Simulation summary

[r2SCAN] amorphous-phase InGaZnO4, O atom (bonded to 3 Ga; 3.00 Å from the defect) at an O vacancy holding two H (charge 0; as two H on metals; the missing O was bonded to 1 In and 2 Ga; nearest metals Ga at 2.0 Å, Ga at 2.0 Å, In at 2.4 Å, Zn at 2.9 Å and Zn at 3.0 Å) (remark: such values missed their lab check; a learned potential made the glass): ¹⁷O quadrupole coupling constant (C_Q) = 5.10 MHz, quadrupole asymmetry parameter η = 0.44